{"formula": "CsCl-type HfRh", "case": "(100) facet, Rh termination above Hf", "xc": "r2SCAN", "work function [eV]": 4.5}
{"formula": "hexagonal Sb₂Te", "sg": "P3̄m1, #164", "case": "dilute Sn solute", "xc": "r2SCAN+rVV10", "remark": "it replaces Sb", "heat of solution at saturation [eV]": -0.14, "change of volume [Å³ per solute atom]": -2.7}
{"formula": "MgZrZn₃", "sg": "Cmcm, #63", "case": "(001) facet, MgZrZn₃ termination above MgZrZn₃", "xc": "r2SCAN", "surface energy [J/m²]": 1.5}
{"formula": "alpha-Sr3(PO4)2", "sg": "R-3m", "case": "Y on Sr's site, site 3a at 0 0 0", "xc": "r2SCAN with HSE06 band edges", "zero phonon line (hole capture at charge -1) [eV]": 5.80, "relaxation energy (hole capture at charge -1) [eV]": 3.04, "mean phonon energy (hole capture at charge -1) [meV]": 43, "lower bound on the Huang Rhys factor (hole capture at charge -1)": 70.7, "classical barrier to nonradiative capture (hole capture at charge -1) [eV]": 0.63, "emission peak if radiative (hole capture at charge -1) [eV]": 2.76}